Computed values

Within WC, the (100) face of Ta<sub>3</sub>Al<sub>2</sub> [P4/mbm] (17.3 Å slab) is found to have a DOS within ~0.2 eV of E<sub>F</sub> of 0.541 states/eV per atom.
Within DFT (PBEsol), the (110) face of LaY<sub>2</sub>In<sub>3</sub> [P4/mmm] (5.3 Å slab) is found to have a DOS within ~0.2 eV of E<sub>F</sub> of 0.924 states/eV per atom.
Within DFT (r2SCAN), FeNi<sub>2</sub> [P-62m] is found to have a DOS within ~0.2 eV of E<sub>F</sub> of 0.868 states/eV per atom, a DOS spin polarization near E<sub>F</sub> of -68.70 % and a highest spin magnetic moment among all atomic sites of 2.931 μ_B.
Within hybrid DFT (HSE06), the (10-10) face of LuAuIn [P-62m] (13.3 Å slab) (remark: doubtful) is found to have a DOS within ~0.2 eV of E<sub>F</sub> of 0.349 states/eV per atom.
The (110) face of TiPd [P4/mmm] (3.9 Å slab) was studied in DFT (PBEsol), where its DOS within ~0.2 eV of E<sub>F</sub> equals 1.787 states/eV per atom.
Within hybrid DFT (HSE06), Ba<sub>4</sub>CaAg [P4/mmm] is found to have a DOS within ~0.2 eV of E<sub>F</sub> of 1.032 states/eV per atom.
Within hybrid DFT (HSE06), CoCrP2 [P21/m] is found to have a DOS within ~0.2 eV of E<sub>F</sub> of 0.367 states/eV per atom.
The (0001) face of Fe<sub>2</sub>Co<sub>2</sub>Ge [R-3m] (12.4 Å slab) was studied in v2-sregTM, where its DOS within ~0.2 eV of E<sub>F</sub> equals 0.545 states/eV per atom, its DOS spin polarization near E<sub>F</sub> equals -24.11 % and its highest spin magnetic moment among all atomic sites equals 2.959 μ_B.